Simulation summary

Task: estimate the DFT-HSE06 result for the neutral Te vacancy (VTe) (site 3 of 4) in Cd5ZnS2Te4 [P3m1, trigonal] (48-site supercell).
Answer: calculated width of the largest electronic gap close to E_F 1.123 eV and calculated HOMO-LUMO gap 1.123 eV

Task: estimate the DFT-HSE06 result for the neutral Cs vacancy (VCs) in CsZn2BO3Cl2 [R32, rhombohedral] (36-site supercell).
Answer: calculated width of the largest electronic gap close to E_F 5.541 eV, calculated HOMO-LUMO gap 0.158 eV, total spin magnetic moment of the cell 1 μ_B and largest atomic spin magnetic moment 0.105 μ_B

Q: What does DFT-r2SCAN give for Ge substituting for Ga (GeGa) (site 1 of 6) in InGa6P3As4 [R3m, rhombohedral] (site fraction 1/18) (remark: doubtful)?
A: The calculated width of the largest electronic gap close to E_F is 0.343 eV.

Q: What does LMBJ give for potassium hafnium hydride (K2HfH6) [P-62m, hexagonal]?
A: The calculated width of the largest electronic gap close to E_F is 5.531 eV and the calculated HOMO-LUMO gap is 5.531 eV.

Task: estimate the rMGGAC result for Ag substituting for Mg in MgBeSn2As4 [I-4] (1 in 4).
Answer: calculated width of the largest electronic gap close to E_F 1.184 eV and calculated HOMO-LUMO gap 0.000 eV

Q: What does r2SCAN+rVV10 give for a sheet of Hf5S7Se3?
A: The calculated width of the largest electronic gap close to E_F is 1.318 eV and the calculated HOMO-LUMO gap is 1.318 eV.

Task: estimate the DFT-HSE06 result for strontium zirconium tin oxide (Sr2ZrSnO6) [P2_1/c, monoclinic].
Answer: calculated width of the largest electronic gap close to E_F 5.930 eV and calculated HOMO-LUMO gap 5.930 eV

Measurements on undoped SiO2 (quartz, P3121) find a band gap of 9.0 eV (approximate).
Task: estimate the DFT-HSE06 result for Al substituting for Si (AlSi) (site 1 of 2) in keatite (SiO2) [P4_32_12, tetragonal] (site fraction 1/12).
Answer: calculated width of the largest electronic gap close to E_F 6.616 eV, calculated HOMO-LUMO gap 0.164 eV, total spin magnetic moment of the cell 1 μ_B and largest atomic spin magnetic moment 0.171 μ_B